Computed values

Crystal & Space group & System & Functional & Remark & Result \\
\hline
ZrO$_{2}$ in the polar orthorhombic Pca2_1 structure with Ta replacing 12.5% of the cations and 3.12% of the cation sites left empty for charge compensation & - & 0 GPa, one Zr$_{27}$Ta$_{4}$O$_{64}$ quasirandom supercell, spatially uniform +P to −P switching, tetragonal pathway & DFT (LDA) & not checked against measurements & switching barrier 42.2 meV per formula unit; energy of the reversed state relative to the start, with the dopants left in place 8.4 meV per formula unit; spontaneous polarization (half the charge switched along c) 58.4 μC/cm² \\
CHCHO* + O* -> CHCO* + OH* on Mo (111) & - & - & optB88-vdW//rev-vdW-DF2 & the same calculation in rev-vdW-DF2 missed its lab check & activation barrier from the separately adsorbed reactants 1.65 eV \\
interstitial H in amorphous In-Ga-Zn oxide (In:Ga:Zn = 4:2:3) & - & mean over sites & HSE06 (relaxed in HSE06) & a learned potential made the glass; not checked against measurements; some of its traps are shallow in r2SCAN, and may ionise in a larger cell & energy as a hydroxyl beside two trapped electrons less that as a hydride (charge -1) -0.46 eV \\
In-Ga-Zn oxide (amorphous, 5:1:6 metal atomic ratio) & - & In atom (neighbours O at 2.06, 2.07, 2.13, 2.24 and 2.26 Å; nearest metal Zn at 3.00 Å; 4.82 Å from the defect) at an O vacancy (charge +1; the missing O was bonded to 2 In and 2 Zn; nearest metals In at 2.0 Å, Zn at 2.0 Å, In at 2.5 Å, Zn at 2.7 Å and Zn at 3.1 Å) & LAK on r²SCAN geometries & not checked against measurements; a learned potential made the glass; it may ionize in a larger cell; the isotropic part lacks core polarization; this form is never the stable one in HSE06 & isotropic ¹¹⁵In hyperfine coupling 166 MHz; principal ¹¹⁵In hyperfine value (smallest in size) 163 MHz; principal ¹¹⁵In hyperfine value (middle in size) 164 MHz; principal ¹¹⁵In hyperfine value (largest in size) 172 MHz \\
TiN/Al$_{0.67}$Sc$_{0.33}$N/TiN stack in short circuit ((0001)-oriented wurtzite film, Ti-terminated (111) electrodes) & - & 8 cation planes thick, ordered alloy with zigzag chains of the rarer cation, at -2% biaxial strain, rock-salt TiN strained to fit the film, abrupt single-domain model & PBEsol with a finer k-mesh on r²SCAN+rVV10 geometries & the same calculation in r2SCAN+rVV10 missed its lab check; the electrode is strained by up to 7.5%; includes any change in the interface's bonding & change in the electron barrier on polarization switching (pointing away from the electrode minus toward it) -1.09 eV \\
HfO$_{2}$ & P2$_{1}$/c, #14 & baddeleyite form, lattice parameters a < b < c, monoclinic angle β = 100°, under (110)[001] shear stress only & DFT-r2SCAN & - & lowest phonon frequency (of the zone-centre optical modes, negative if imaginary, at 13.1% shear strain) 3.10 THz \\
bare Cu(111) & - & reaction Hf(NMe2)4 → C8H23HfN4* + H* (by C-H scission; Hf(NMe2)4 = tetrakis(dimethylamido)hafnium) at a full inhibitor layer of iodoethane (bound by EtI → C2H5* + I*; 2.7 per nm²), 1.48 nm² cell, gas at 10 Pa & transition-state theory on rev-vdW-DF2//r²SCAN+rVV10 & not checked against measurements; a product has no bond to the surface, and might desorb; assumes that the H is carried off; the inhibitors move aside, over an unknown barrier; with estimated vibrations & log10 of the net rate per site in s⁻¹, ignoring competing reactions (150 °C) -9.6; log10 of the net rate per site in s⁻¹, ignoring competing reactions (250 °C) -8.8; log10 of the net rate per site in s⁻¹, ignoring competing reactions (350 °C) -8.3 \\
Σ7 (111) twist grain boundary in fcc Ag & - & - & RPBE & the same calculation in r2SCAN missed its lab check; sensitive to the k-points & grain boundary energy 0.172 J/m² \\
F-covered Ru(0001) at a coverage of 5.3 F atoms/nm², starting from the clean surface & - & simulation cell with a 0.76 nm² cross-section parallel to the surface & r²SCAN+rVV10 & - & mean Bader charge before the modification (surface Ru bonded to 1 F of the added atoms) -0.06 e; mean Bader charge after the modification (surface Ru bonded to 1 F of the added atoms) 0.18 e; mean length of the intact back bonds to Ru before the modification (surface Ru bonded to 1 F of the added atoms) 2.656 Å; mean length of the intact back bonds to Ru after the modification (surface Ru bonded to 1 F of the added atoms) 2.654 Å \\
gas-phase dissociative electron attachment e⁻ + NMe3 → NMe2 + CH3⁻ & - & parent molecule: trimethylamine & B2GP-PLYP-D3(BJ)//ωB97X-D3(BJ) & not checked against measurements & thermochemical threshold energy at 0 K 3.25 eV \\
hydroxylated (101) surface of α-cristobalite SiO$_{2}$, 4.9 OH nm⁻², all single silanols & - & reaction O-HfI3* + H → O-HfI2* + HI (ligand's removal by a hydrogen atom; following O-H* + HfI4 → O-HfI3* + HI; the grafted Hf is bonded to one O and one OH of the surface), cell cross-section 1.63 nm² parallel to the surface & ωB97M-V//r²SCAN+rVV10 & not checked against measurements & adsorption energy before reaction (negative if bound) 0.06 eV; reaction energy (from the separated reactants to the separated products) 0.47 eV; reaction energy (from the separated reactants to the adsorbed products, before desorption) -0.18 eV; desorption energy of the gaseous product 0.65 eV \\
In-Ga-Zn oxide (amorphous, 1:3:2 metal atomic ratio) & - & Ga atom (bonded to 5 O; 3.46 Å from the defect) at interstitial H (charge -1; as H on metal; nearest metals Ga at 1.6 Å, Zn at 1.8 Å, Ga at 3.0 Å, Ga at 3.3 Å and Zn at 3.4 Å) & HSE06 on r²SCAN geometries & such values missed their lab check; a learned potential made the glass; usually not the lowest form at this charge; the sign means little, as η is near 1 & quadrupole coupling C_Q of ⁷¹Ga -13.8 MHz \\
beta-Ga2O3 & C2/m & interstitial F, in the lowest form on its migration path & DFT-PBEsol & not checked against measurements & relaxation volume (charge -1, Fermi level at the valence band top) 10.2 Å³; relaxation volume (charge -1, Fermi level at the conduction band bottom) 2.9 Å³ \\
aqueous conversion of [AsO2(C2H3O2)(OH)]⁻ (distorted tetrahedral, singlet, ligand bound by 1 carboxyl O) to [As(C2H3O2)(OH)5]⁻ (octahedral, singlet, ligand bound by 1 carboxyl O) & - & balanced by liquid water; ligand, in any protonation state: acetate & r²SCAN-D4/SMD//B3LYP-D4 with no outer waters & not checked against measurements & standard Gibbs energy change at 25 °C 11.2 kJ/mol \\
CH$_{3}$CH$_{2}$C_ad → CH$_{3}$CHC_ad + H_ad on IrSi (011) (Si-terminated, axes b < a < c) & - & - & rev-vdW-DF2 & - & C-H distance in the transition state (breaking bond) 1.45 Å; magnitude of the transition state's imaginary frequency (rigid slab) 988 cm-1; net Bader charge on the adsorbate in the transition state -0.71 e; zero-point correction to the forward barrier -0.18 eV \\
surface-hydroxylated α-Al$_{2}$O$_{3}$(0001) with bridge-bonded OH at an areal density of 15.3 nm⁻² & - & band of the O-H stretch of weakly hydrogen-bonded OH bonded to two Al (the higher in wavenumber of 2 such; 2 modes per cell) at the reacting site after the step O-H* + MoOCl4 → O-MoOCl3* + HCl, cell covering 1.4 square nanometres & rev-vdW-DF2 & not checked against measurements; the product may have lower forms & infrared intensity (per cell, field normal to the surface) 130 km/mol \\
4H-SiC & P6$_{3}$mc, #186 & F replacing C paired with O at an interstitial site, 4H polytype, charge 0, spin 1/2, on the quasi-cubic site of C, about Cs symmetry, nucleus: Si with 4 C at 1.88 to 1.89 Å, 2.91 Å from the atom with the most spin, mean of 2 alike & DD-PBE0 on HSE06 geometries & probably depends on the cell's size; the isotropic part lacks core polarization & isotropic ²⁹Si hyperfine coupling a -15.5 MHz; axial ²⁹Si hyperfine coupling b (A∥ = a + 2b) -0.20 MHz \\
fluorine incorporated in place of oxygen in the amorphous In$_{2}$O$_{3}$ network & - & fourfold oxygen site, In–O bonds of 2.17, 2.18, 2.29 and 2.37 Å before substitution, ε$_{F}$ at the CBM, ½F$_{2}$ and ½O$_{2}$ as references & DD-PBE0 & a learned potential made the glass; not checked against measurements; one site in one model & formation energy (charge +1) -2.00 eV; formation energy (charge -1) 0.47 eV \\
C in place of one Rh atom in the top plane of the stepped Rh(211) surface & - & C relaxes off the site & RPBE on rescaled rev-vdW-DF2 geometries & the same calculation in rev-vdW-DF2 missed its lab check on pure metals & substitution energy (C taken from gaseous CH4 minus 2 H2, Rh returned to solid Rh) 1.66 eV; segregation energy (from the like site 4.5 Å deep, negative if this site is favored) -1.89 eV \\
rutile TiO2 with 2 Lu for Ti and 1 O vacancy in 16 formula units & - & lowest arrangement found, stress-free, space group P1, the ideal rutile cell's axes a ≤ b & DFT-PBEsol & the same calculation in r2SCAN+rVV10 missed its lab check; the rutile cell can't hold a distortion that may lower it; the cell is polar, so this may be a frozen ferroelectric's response; undoped rutile TiO2 comes out much too soft & soft-mode frequency along a 190 cm-1; soft-mode frequency along b 190 cm-1; soft-mode frequency along c 51 cm-1; soft-mode share of the ionic permittivity along a 0.18; soft-mode share of the ionic permittivity along b 0.15; soft-mode share of the ionic permittivity along c 0.55 \\
gas-phase reaction InH2I → InHI + H & - & - & a collision-limit estimate on CCSD(T)//PBE0-D3(BJ) & not checked against measurements & log10 of an upper bound on the high-pressure rate constant in s⁻¹ (200 °C) -14.7; log10 of an upper bound on the high-pressure rate constant in s⁻¹ (300 °C) -9.2; log10 of an upper bound on the high-pressure rate constant in s⁻¹ (400 °C) -5.3 \\
loss of Cl⁻ from gaseous MoCl$_{2}$I⁻ to give MoClI & - & - & ωB97M-V//ωB97X-D3(BJ) & not checked against measurements & dissociation energy at 0 K 3.03 eV \\
silicon (100)-(2×1) with a single hydrogen on each dimer atom & - & etch step F2(g) → F (on a further Si and a further Si) + F (on its neighbour Si), with the surface's Si-Si parted (the first reaction of F2 near the Ge-Si back bond of (*Si)2(*SiH)GeH; Ge in place of the reacting Si atom), simulation cell with a 1.18 nm² cross-section parallel to the surface & ωB97M-V//r²SCAN+rVV10 & not checked against measurements & reaction energy (from the separated reactants to the product) -5.72 eV \\
O$_{2}$ on an initially clean (100) surface of TiN & - & non-dissociative adsorption, θ = 0.86 nm⁻² & rev-vdW-DF2 & - & shortest bond from adsorbate O to surface Ti 1.93 Å \\
the reaction chain-C6* → CCCCC* + C* on Al/Rh-terminated RhAl(110) & - & chain-C6: a chain of bare carbon atoms & rev-vdW-DF2 & not checked against measurements & reaction energy (each species adsorbed separately) 1.27 eV \\
a Si vacancy near the interface of SiO2 on the polar faces of 4H-SiC & - & 0.7 Å into the 4H-SiC from interface 1, the Si face, (0001), of 4H-SiC against SiO2, at a site bonded to 3 C + 1 O, Fermi level at the VBM of 4H-SiC, against Si & DFT-HSE06 & one site in one model; not converged with the cell's size; not checked against measurements & formation energy (charge -2) 11.71 eV; formation energy (charge -3) 14.54 eV; formation energy (charge -4) 17.99 eV \\
oxidation of the Si–Si bond in the silicon cluster model Si(OH)$_{3}$–SiH$_{3}$ by aqueous peracetic acid & - & 3 additional explicit water molecules, 1 M etchant, stepwise oxidation & r²SCAN-D4/SMD//B3LYP-D4 & this method missed its lab check & Gibbs energy of the reactant complex relative to the separated reactants (25 °C) 9.7 kJ/mol; Gibbs energy of the first transition state relative to the separated reactants (Si-O forms, 25 °C) 75.1 kJ/mol; Gibbs energy of the intermediate relative to the separated reactants (adduct, 25 °C) 43.3 kJ/mol; Gibbs energy of the second transition state relative to the separated reactants (Si-O forms, Si-Si breaks and O-O breaks, 25 °C) 36.1 kJ/mol; Gibbs energy of the product complex relative to the separated reactants (25 °C) -529.9 kJ/mol \\
ordered Hf$_{0.5}$Zr$_{0.5}$O$_{2}$ & Pc, #7 & vacant Zr site paired with H at an interstitial site, alloy with ordered site occupancies, energetically preferred defect structure taken separately for each charge & DD-r²SCAN & not checked against measurements & lowest principal value of the elastic dipole (positive if it expands the crystal) (charge -1, Fermi level at the valence band top) -2.8 eV; middle principal value of the elastic dipole (positive if it expands the crystal) (charge -1, Fermi level at the valence band top) 7.4 eV; highest principal value of the elastic dipole (positive if it expands the crystal) (charge -1, Fermi level at the valence band top) 15.5 eV \\
TaN(001)/a-HfO$_{2}$/TaN(001) (+4.8 O/nm²) & - & O atom (bonded to 2 Ta at 2.16 to 2.23 Å and 2 Hf at 2.22 to 2.31 Å; 1.8 Å from the defect's centre; 1.9 Å into the amorphous HfO2 from the electrode's outer plane) at an O vacancy (2.0 Å into the amorphous HfO2 from the electrode's outer plane) in a stack & PBEsol ΔSCF on r²SCAN geometries & atoms' shifts narrowly missed their lab check; one small model of the interface; the stack has a lower, rebuilt form; includes a wider rearrangement of the stack; atoms move off their sites; a lower structure may be missing; the shift's zero is unsure by a few tenths of an eV & core-level O 1s binding-energy shift (relative to the mean line 3 to 5.5 Å from the metal in the amorphous HfO2 without the defect) -0.25 eV; initial-state part of the O 1s shift (relative to the mean line 3 to 5.5 Å from the metal in the amorphous HfO2 without the defect) 0.26 eV; final-state (screening) part of the O 1s shift (relative to the mean line 3 to 5.5 Å from the metal in the amorphous HfO2 without the defect) -0.51 eV \\
BaSnO$_{3}$ with the perovskite structure & - & (110) film at +2% biaxial strain, space group Cmmm & DD-PBE0 on r²SCAN+rVV10 geometries & not checked against measurements & calculated band gap 2.40 eV \\
gaseous Ru(OMe) & - & name: methoxoruthenium & B2GP-PLYP-D3(BJ)//ωB97X-D3(BJ) & not checked against measurements & vertical ionization energy 7.38 eV; adiabatic ionization energy 7.21 eV \\
a-In-Zn-O (cation ratio In:Zn = 1:2) & - & O atom (bonded to 1 In and 2 Zn; 2.59 Å from the defect) at interstitial H (charge -1; as H on metal; nearest metals Zn at 1.7 Å, Zn at 1.8 Å, In at 2.1 Å, Zn at 3.1 Å and Zn at 3.7 Å) & HSE06 on r²SCAN geometries & such values missed their lab check; a learned potential made the glass; usually not the lowest form at this charge; the sign means little, as η is near 1 & quadrupole coupling C_Q of ¹⁷O -4.80 MHz \\